compound & space group & functional & B$_0$ [GPa] \\
\hline
La$_3$YO$_8$ & Cm & PBEsol & 109 \\
HfTaN & Pmn2$_1$ & PBEsol & 243 \\
NaB$_2$NbO$_6$ & R$\bar{3}$ & PBEsol & 57 \\
RbMg$_4$As$_3$ & P4/mmm & PBEsol & 28 \\
ordered HgSe$_{0.4}$Te$_{0.6}$ & I$\bar{4}$m2 & PBEsol & 45 \\
TiSi5C6 & R3 & PET-OMAD-S (machine-learned potential) & 200 \\
CaYCu$_2$Ge$_2$ & P$\bar{3}$m1 & PET-OMat-S (machine-learned potential) & 66 \\
VWRhAu & Pmmm & HSE06 & 267 \\
Sr$_2$AuO$_4$ & I4/mmm & HISS & 132 \\
Sr$_3$Bi$_2$S$_4$Te$_2$ & R$\bar{3}$m & HSE06+D3(BJ) & 49 \\
Ca4Zn2SbAsBi2 & Cm & PET-OMAD-S (machine-learned potential) & 40 \\
YNi$_3$ZnAl & P2/m & MACE-MPA-0 (machine-learned potential) & 111 \\
CuAgGa2O4 & P2/m & PBEsol & 160 \\
Al$_3$NP$_2$ & Imm2 & PET-OMAD-S (machine-learned potential) & 106 \\
BaSc$_3$Al$_8$ & P3m1 & PBEsol & 72 \\
HfZr$_2$Se$_3$Te$_3$ & P31m & rVV10 & 31 \\